Simulation summary

## ScZrCuGa intermetallic (F-43m)
r²SCAN results
plasma frequency: 2.66 eV
rms Fermi velocity: 3.34 ×10⁵ m/s
resistivity times mean free path: 25.5 ×10⁻¹⁶ Ω m²
spin polarisation of current: -80 %

## Pd5AuGe (P4/mmm)
r²SCAN results
plasma frequency: 5.40 eV
rms Fermi velocity: 7.15 ×10⁵ m/s
resistivity times mean free path: 12.7 ×10⁻¹⁶ Ω m²
lowest plasma frequency: 4.79 eV
highest plasma frequency: 5.68 eV
resistivity times mean free path along best axis: 11.7 ×10⁻¹⁶ Ω m²

## Co2RhIr9 intermetallic (P4/mmm)
r²SCAN results
plasma frequency: 4.35 eV
rms Fermi velocity: 3.32 ×10⁵ m/s
resistivity times mean free path: 9.71 ×10⁻¹⁶ Ω m²
lowest plasma frequency: 4.03 eV
highest plasma frequency: 4.49 eV
resistivity times mean free path along best axis: 9.27 ×10⁻¹⁶ Ω m²

## ScZr5In2 intermetallic (Pbam)
r²SCAN results
plasma frequency: 2.70 eV
rms Fermi velocity: 2.58 ×10⁵ m/s
resistivity times mean free path: 18.5 ×10⁻¹⁶ Ω m²
lowest plasma frequency: 2.47 eV
highest plasma frequency: 2.97 eV
resistivity times mean free path along best axis: 16.2 ×10⁻¹⁶ Ω m²